Computed values

Q: What does r²SCAN give for MgSc2Zr2N5 (space group Immm, orthorhombic)?
A: The volume per atom is 11.5 Å³/atom.